Simulation summary

| compound | symmetry | case | theory | remark | result |
|---|---|---|---|---|---|
| ScIrSn | No. 216 | - | rev-vdW-DF2 | without LO-TO splitting | highest optical phonon frequency at Γ 218 cm^-1 |
| K3Co2BiO6 | No. 12 | - | DFT-PBEsol | not the ground state | net spin moment 0.51 μ_B/atom |
| V2Rh3 | No. 71 | - | DFT (r2SCAN) | - | atomic volume 13.5 Å3/atom |
| SrNiCuZn | No. 160 | - | DFT (LDA) | - | computed electronic band gap 0.00 eV |
| HfZr2Ru3 | No. 123 | [001] axis strained by -4.5%, remaining dimensions unchanged | DFT (r2SCAN) | - | average nearest-neighbor distance 2.770 Å; minimum first-shell coordination distance d_min of Hf 2.765 Å; longest Hf–neighbour distance in the first coordination sphere 2.765 Å |
| Rb2AuCl | P4/mmm | - | PET-OMat-S (machine-learned potential) | - | single-crystal elastic constant C44 5.83 GPa; isotropic Poisson ratio (VRH) 0.263; longitudinal acoustic velocity (polycrystalline average) 2.242 km/s; vt (polycrystal) 1.271 km/s; Debye temperature ΘD from the average sound velocity 129.2 K |
| Ta2Mo | No. 164 | - | EAM (force field) | - | polycrystalline shear modulus in the Voigt-Reuss-Hill approximation 79.69 GPa; E_Hill 212.0 GPa; single-crystal elastic constant C11 323.9 GPa; single-crystal elastic constant C12 156.7 GPa; single-crystal elastic constant C13 144.2 GPa; single-crystal elastic constant C33 336.5 GPa |
| InB4P2Sb3 | No. 160 | P = 4 GPa | DFT-PBEsol | without LO-TO splitting | highest optical phonon frequency at Γ 746 cm^-1 |
| Pb2CdSnTe4 | No. 160 | [0001] axis strained uniaxially by -1% | DFT (r2SCAN) | - | energy relative to the unstrained structure 0.425 meV per atom; longitudinal stress in uniaxial tension (+) or compression (−) -0.413 GPa |
| CrSe2 | Cmcm | - | r²SCAN-L | - | net spin moment 0.00 μ_B/atom |
| Cu3AuAg8 | No. 12 | - | DFT (r2SCAN) | - | formation energy from the elements 0.07 eV atom⁻¹ |
| MgB2O4 | No. 66 | - | SevenNet-l3i5 (machine-learned potential) | - | atomic volume 8.4 Å3/atom |
| MgHgZnCdTe4 | No. 8 | ε_biax = -2% in the (010) plane | hybrid DFT (HSE06) | - | frequency of the lowest Γ-point optical mode (negative values denote imaginary frequencies) 26.44 cm^-1 |
| YZrP2 | No. 166 | - | DFT-PBEsol | - | bulk elastic modulus 118 GPa |
| ZrNiAuAl | P-6m2 | - | BLYP | - | density of electronic states g(E) within roughly 0.2 eV on either side of the Fermi level 0.498 states/eV per atom |
| TaW2Mo | No. 71 | - | DFT (r2SCAN) | - | formation energy from the elements -0.12 eV atom⁻¹ |
| α-Bi2SeO5 | Aem2 | +1.6% uniaxial strain along [001] | HSE12+SOC | - | computed electronic band gap 4.03 eV |
| Mg2HgZn2S5 | No. 160 | - | DFT-PBEsol | - | computed electronic band gap 1.14 eV |
| Y2ErAuZn2 | No. 164 | - | PET-OMat-S (machine-learned potential) | - | single-crystal elastic constant C44 29.20 GPa; isotropic Poisson ratio (VRH) 0.296; longitudinal acoustic velocity (polycrystalline average) 3.683 km/s; vt (polycrystal) 1.982 km/s; Debye temperature ΘD from the average sound velocity 232.4 K |
| NaTlS | No. 156 | - | SCAN+rVV10 | - | conduction-band effective mass 0.43 m_e |
| cubic perovskite PbMoO3 | - | - | DFT-PBEsol | - | computed electronic band gap 0.00 eV |
| MgTlBiCl6 | P312 | - | hybrid DFT (HSE06) | - | frequency of the lowest Γ-point optical mode (negative values denote imaginary frequencies) 32.13 cm^-1 |
| Ba2SrNSb | No. 123 | constrained to the Ba2SrNBi lattice | DFT (r2SCAN) | - | frequency of the lowest Γ-point optical mode (negative values denote imaginary frequencies) -37.86 cm^-1 |
| Ac2SeSBr2 | P-4m2 | - | DFT-PBEsol | without LO-TO splitting | highest optical phonon frequency at Γ 212 cm^-1 |
| BaMgAu | No. 187 | - | SG4 | - | density of electronic states g(E) within roughly 0.2 eV on either side of the Fermi level 0.639 states/eV per atom; mean Fermi speed 5.210 10⁵ m/s; Drude ħω_p (rms average over x, y and z) 4.246 eV; ab-plane unscreened plasma frequency 4.624 eV; ħω_p,c 3.365 eV; bulk resistivity × MFP, directional mean 16.90 10⁻¹⁶ Ω m² |
| BaSrFe2O6 | No. 225 | - | DFT (r2SCAN) | - | computed electronic band gap 0.00 eV |
| BaCu2VS4 | No. 23 | - | DFT-PBEsol | - | density of electronic states g(E) within roughly 0.4 eV on either side of the Fermi level 0.331 states/eV per atom; spin polarization near the Fermi level 89.65 %; highest zone-center phonon frequency of the computed cell 420.4 cm^-1; highest spin moment of any atom 0.896 μ_B |
| AuAgCl6 | P312 | - | DFT (LDA) | - | frequency of the lowest Γ-point optical mode (negative values denote imaginary frequencies) 61.20 cm^-1 |
| BiGaSeTe2 | No. 166 | - | rVV10 | - | formation energy from the elements -0.22 eV atom⁻¹ |
| CaYB2O6 | No. 148 | - | MACE-MPA-0 (machine-learned potential) | - | single-crystal elastic constant C44 31.83 GPa; isotropic Poisson ratio (VRH) 0.341; longitudinal acoustic velocity (polycrystalline average) 6.406 km/s; vt (polycrystal) 3.149 km/s; Debye temperature ΘD from the average sound velocity 448.9 K |
| TiTaWAl | No. 216 | - | EAM (force field) | - | atomic volume 17.7 Å3/atom |
| RbLiCl2 | P4/nmm | +2.4% uniaxial strain along [001] | r²SCAN+D3(BJ) | - | frequency of the lowest Γ-point optical mode (negative values denote imaginary frequencies) 41.15 cm^-1; average electronic part of the relative permittivity 2.449; zero-frequency electronic refractive index (directional average) 1.565; birefringence (ne − no) -0.018 |